Simulation summary

Q: What does r²SCAN give for interstitial Na at the threading edge (a-type) dislocation in SiC (P63mc) (4H polytype, Burgers vector 1/3⟨11-20⟩, line along [0001], glide plane (1-100), lowest core structure found, one defect per 10.1 Å of line)?
A: The Na nearest-neighbour distance at the dislocation core (q = -1) is 2.25 angstrom, the q_Löwdin(Na) at the dislocation core, defect charge q = -1 is 0.72 e, the lowest-energy site to core center distance (q = -1) is 0.9 angstrom and the Voronoi excess volume, before segregation, of its most favourable core site at charge -1 is 21.5 %.

Task: estimate the r2SCAN+rVV10 on rescaled r2SCAN geometries result for P trapped at a vacancy of Si in molybdenum silicide MoSi2 (I4/mmm) (P with 5 Mo and 9 Si neighbors) (remark: not checked against measurements).
Answer: Eb of interstitial P to the vacancy (no ZPE, Eb > 0 for attraction) 7.93 eV and P–vacancy binding energy (relative to interstitial P, positive for attraction, with r2SCAN ZPE correction) 7.95 eV